When the yttrium aluminum oxide Y6Al2O (No. 225) is calculated with DFT (PBEsol), the ΔH_f is -0.86 eV atom⁻¹.
We ran DFT (PBEsol) on Rh4Co intermetallic (No. 87) and found that its ΔH_f is 0.04 eV atom⁻¹.
We ran r2SCAN meta-GGA on Cl3 Cr1 F3 La1 (No. 42) and found that its ΔH_f is -2.85 eV atom⁻¹.
We ran BEEF-vdW on In2NbVO8 (I-4) and found that its ΔH_f is -2.13 eV atom⁻¹.
We ran PET-MAD-S 1.6+D3(BJ) (machine-learned potential) on BaSr3Pt4Te4 (C2/m) and found that its ΔH_f is -1.25 eV atom⁻¹.
We ran MS0 on ordered Sr0.5Ca0.5Te2 (No. 125) and found that its ΔH_f is -1.20 eV atom⁻¹.
When the scandium hafnium phosphide Sc3Hf5P8 (No. 166) is calculated with PET-OMat-S (machine-learned potential), the ΔH_f is -1.38 eV atom⁻¹.
When Co4Ag4Cu3Ru intermetallic (No. 8) is calculated with r2SCAN meta-GGA, the ΔH_f is 0.31 eV atom⁻¹.